Q: What does r²SCAN+rVV10 give for monolayer PbGeSSe adopting the SnS structure, with Ge and S located above Pb and Se (in a form that is relaxed from a start with the two planes slid opposite ways, and the metals close together between the chalcogens, on the polar form's lattice) (remark: not checked against measurements)?
A: The E − E_polar is 202.63 meV per 4-atom cell.